[r²SCAN+D3(BJ)] potassium tetrafluorobromate(III) (KBrF4) [I4/mcm]: calculated band gap = 3.77 eV
[vdW-DF-cx] ordered W0.5Mo0.5Se1.5Te0.5 [P3m1]: ΔE_f = -0.48 eV atom⁻¹
[GGA-PBE] γ-titanium aluminide (remark: doubtful: it includes the strain energy of another functional's geometry): total-energy difference E − E_P3m1 = -306.1 meV per atom
[r²SCAN] Co3NiGe4 [R3], +0.8% biaxial strain parallel to (0001) (remark: doubtful: the k-mesh, or the interpolation on it, may be too coarse): mean density of states in a window of roughly ±0.2 eV centred on E_F = 0.417 states/eV per atom
[GFN1-xTB (tight binding)] WTi3C4 [R-3m], -1% biaxial strain parallel to (0001): mean atomic volume = 9.5 Å³ per atom
[GGA-PBEsol] magnesium germanium nitride (MgGeN2) [P3m1], -0.5% biaxial strain parallel to (0001): mean atomic volume = 11.9 Å³ per atom
[PET-MAD-S 1.6 (machine-learned potential)] ZnGeSe2 [R-3m]: compression modulus = 70 GPa
[r²SCAN+D3(BJ)] α-Bi2SeO5 [Aem2], -4.5% biaxial strain in the (100) plane, other dimensions held: calculated band gap = 2.94 eV
[GGA-PBEsol] Ba2TiVS6 [P-3m1], under uniaxial strain of -0.75% in the [11-20] direction: mean atomic volume = 21.3 Å³ per atom
[GGA-PBEsol] MgZn4CdTe6 [C2]: mean atomic volume = 29.8 Å³ per atom
[optB88-vdW] Al4Zr2C5 [R-3m], +1.5% biaxial strain parallel to (0001): mean density of states in a window of roughly ±0.4 eV centred on E_F = 0.166 states/eV per atom
[WC] AuCrO2 [R-3m], on the lattice of AgCrO2: calculated band gap = 0.39 eV
[GGA-PBEsol] CoSe [P63/mmc], on the lattice of TiSe: total magnetic moment per atom = 0.44 μB/atom
[Stillinger-Weber (force field)] Cd3Zn3SSe5 [P3m1] (remark: without LO-TO splitting): top zone-centre optical mode = 415 cm⁻¹
[GGA-PBEsol] Ba2CuO2Cl [R-3m], -2% biaxial strain in the (0001) plane: lattice strain Δd/d_0 of the (0001) planes = 2.072 %
[LDA] TiTaNbN3 [Imm2], +3.6% biaxial strain in the (010) plane, other dimensions held: mean density of states in a window of roughly ±0.2 eV centred on E_F = 0.409 states/eV per atom, strain-induced change in total energy = 59.62 meV per atom, ⟨σ_∥⟩ (tension positive) = 23.36 GPa